First-principles data

[r²SCAN] O vacancy with 2 Al in place of 2 Hf beside it near the interface of monoclinic HfO2(001) on amorphous SiO2, z = 0.7 Å into m-HfO2, with z = 0 at interface 1 (remark: one site in one model; not checked against measurements): passivation reaction energy (negative if exothermic) exchanging atoms with fcc Al and hcp Hf (Fermi level at mid-gap of monoclinic HfO2) = 3.46 eV